Computed values

Task: estimate the r2SCAN result for the (2-1-11) surface of Zr9CoPd9Pb8Bi (P31m).
Answer: E_surf 1.44 J/m2

Q: What does r²SCAN+U give for Li₃CuMn₈O₁₆ (Pmm2) (remark: the magnetic order is undecided)?
A: The net magnetic moment μ is 0.71 μB per atom.

Q: What does r2SCAN give for LuGaO (P2₁/c)?
A: The mean atomic volume is 16.1 Å³/atom.

Task: estimate the HSE06 with spin-orbit coupling result for ordered In₀.₃₇₅Al₀.₆₂₅As (P4̄).
Answer: calculated energy band gap 1.76 eV

Task: estimate the r2SCAN result for La₂NbO₄ (P4/mmm) (remark: the magnetic order is undecided).
Answer: largest atom-resolved magnetic moment 0.05 μ_B, spontaneous magnetization 0.02 T, absolute DOS spin polarization at E_F 5 % and energetic preference for ferromagnetism over the lowest-lying alternative ordering 2 meV per magnetic atom

Q: What does r2SCAN give for Y₅C₃P (Cm)?
A: The net magnetic moment μ is 0.00 μB per atom.

Q: What does r²SCAN+rVV10 give for YBiSe3 (P21/m) (no spin)?
A: The calculated direct gap E_g^dir is 1.16 eV.

Q: What does HSE06 with spin-orbit coupling give for LiBa₂BiO (P4/mmm)?
A: The HSE06 band gap including spin–orbit coupling is 0.11 eV and the signed inversion gap at the HSE06 level (positive if normal, negative if inverted) is -0.57 eV.